We ran r2SCAN+rVV10 on the vacancy left by removing a top Ni atom (originally bonded to 5 F) and 2 F on NiF2(110) (1.20 nm² cell) (remark: not checked against measurements) and found that its change in energy once the other metal atoms can change sites is -1.06 eV.

When the monocation [Cu(C2H7NO)2]⁺ in water solution (linear, singlet, ligand bound by 2 amine N, protonated at alcohol O ×2; ligand, in any protonation state: ethanolamine) is calculated with ωB97M-V/SMD//B3LYP-D4 with no outer waters, the lowest Wiberg bond order from Cu to the ligand's amine N is 0.26 and the highest Wiberg bond order from Cu to the ligand's amine N is 0.27.

We ran HSE on Ni in an interstitial position (Ni_i) in wurtzite GaN (No. 186) (charge +2, spin 1, about C3v symmetry, nucleus: Ga with 4 N at 1.91 to 2.01 Å and 1 Ni at 2.63 Å, 2.63 Å from the atom with the most spin, mean of 3 alike) (remark: the sign means little, as η is near 1) and found that its quadrupole coupling eQVzz/h of ⁶⁹Ga is 23.5 MHz and its field-gradient asymmetry η is 0.93.

When interstitial F next to interstitial H in bixbyite In2O3 (Ia-3) (charge 0, C1 symmetry) is calculated with r²SCAN, the bond length H-O (at the defect) is 0.979 Å, the distance H···O (to the nearest acceptor that the defect's H faces) is 1.911 Å, the mean distance from F to 2 In neighbours (for the defect's F) is 2.146 Å and the net spin moment is 0 μB.